formula; symmetry; system; theory; result
monoclinic Cs₂Y₂W₃O₁₃; C2/c, monoclinic; -; r2SCAN, of the electrons alone, at long wavelengths; "index of refraction (n) 1.713; linear birefringence 0.097"
monoclinic Rb₄Zr₃Se₁₄; C2/c, monoclinic; -; r2SCAN+rVV10; "mass density 4.45 g cm⁻³; energy relative to competing phases 15 meV per atom; cohesive energy (E_coh) 4.00 eV/atom"
hexagonal ordered Hg₀.₇₅Cd₀.₂₅; P6₃/mmc, hexagonal; -; r2SCAN+rVV10, for the best-conducting or the mean polarisation; energy of the first plasmon for the polarisation of highest conductivity or averaged over polarisations 6.79 eV
rhombohedral Li₂Ca₂Se₃; R-3m, rhombohedral; temperature: 300, bands: hse06, carriers: holes, doping: 19; strained cells' stresses (r2SCAN+rVV10); longitudinal elastic stiffness given to AMSET 92 GPa
BaCa3S4; P4/mmm; temperature: 300; Boltzmann equation in PET-MAD, on a structure that the potential relaxed and DFT didn't; "wave-like tunneling fraction of κ_L at room temperature from the Boltzmann transport equation with a machine learning potential 5 %; relative contribution of four-phonon processes to the scattering of heat-carrying modes at room temperature, from the Boltzmann transport equation with a machine-learned potential 12 %; thermal-conductivity-weighted median phonon mean free path at room temperature from the BTE with a machine-learning interatomic potential 24.3 nm"
hexagonal YPt₂B; P6₂22, hexagonal; -; r2SCAN; volume 16.3 Å^3/atom
monoclinic Ca(N₃)Cl; P2₁/m, monoclinic; -; r2SCAN; "optical dielectric constant 3.24; lowest zone-center optical phonon frequency 102 cm-1; highest phonon frequency at Γ with the non-analytical term correction 2237 cm-1"
cubic Cs₄O; I-43m, cubic; -; r2SCAN; "mass density 2.15 g cm⁻³; cohesive energy (E_coh) 1.80 eV/atom; total DOS at the Fermi energy 0.586 per eV per atom"
monoclinic LuScW₂N₆; Pc, monoclinic; gap: HSE06, wavelength: 800, thickness: 500; r2SCAN+rVV10 with independent particles and HSE06's gap, where absorption reaches 1 per μm; E(α = 1 μm⁻¹) 2.25 eV
K2Al2As2O7; R-3m; -; r2SCAN; ΔH_f -2.31 eV/atom
Hf₂CS MAX phase; P6₃/mmc, hexagonal; -; PBEsol; "ρ_ph(300 K) along the most conductive axis 10.43 uOhm cm; electrical resistivity anisotropy ratio (max/min) 1.74; phonon-limited electrical resistivity at 77 K from the Ziman formula 1.37 uOhm cm; temperature coefficient of the phonon-limited resistivity at room temperature 0.42 % per K; Drude transport lifetime τ_tr at room temperature 33.4 fs; plasma frequency (PBEsol) 3.47 eV"
YbGaAl; P63mc; -; r2SCAN; ΔH_f -0.57 eV/atom